First-principles data

compound & functional & remark & dissociation energy at 0 K [eV] \\
\hline
unimolecular decomposition of the free BiOF cation to O + BiF⁺ & ωB97M-V//ωB97X-D3(BJ) & not checked against measurements & 1.98 \\
gas-phase dissociation GeH(OMe)3⁻ → Ge(OMe)3⁻ + H & ωB97M-V//ωB97X-D3(BJ) & not checked against measurements; the ion is at best metastable & 0.59 \\
gas-phase dissociation SiH3(CH2SiMe3)⁺ → SiH3 + CH2SiMe3⁺ (rearranged) & ωB97M-V//ωB97X-D3(BJ) & not checked against measurements & 0.95 \\
gas-phase dissociation Hf(CF3)(OMe)3⁺ (rearranged) → Hf(CF3)(OMe)2 + OCH3⁺ (rearranged) & ωB97M-V//ωB97X-D3(BJ) & not checked against measurements & 3.90 \\
the gas-phase dissociation TaCl2(OEt)⁻ → TaCl(OEt)⁻ + Cl & ωB97M-V//ωB97X-D3(BJ) & not checked against measurements; a ground state's spin is unsure & 4.61 \\
gas-phase dissociation AlMe(vinyl)⁺ → Al(vinyl) + CH3⁺ & ωB97M-V//ωB97X-D3(BJ) & not checked against measurements & 5.43 \\
the gas-phase dissociation La(SH)⁺ → La⁺ + SH & ωB97M-V//ωB97X-D3(BJ) & not checked against measurements; an atom's spin-orbit lowering may be too small & 3.68 \\
the gas-phase dissociation Zr(NH2)(NMe2)2⁻ → Zr(NMe2)2⁻ + NH2 & ωB97M-V//ωB97X-D3(BJ) & not checked against measurements & 4.16 \\